Computed values

Crystal, Space group, Functional, Result
Sr2CoB10, Pbam, r2SCAN meta-GGA, 4d-projected local density of states at the Fermi level per eV per strontium atom 0.014; 3d-projected local density of states at the Fermi level per eV per cobalt atom 0.22; 2p-projected local density of states at the Fermi level per eV per boron atom 0.007
SrMgSn6, Amm2, r2SCAN meta-GGA, 4d-projected local density of states at the Fermi level per eV per strontium atom 0.32; 5s-projected local density of states at the Fermi level per eV per tin atom 0.063; 5p-projected local density of states at the Fermi level per eV per tin atom 0.41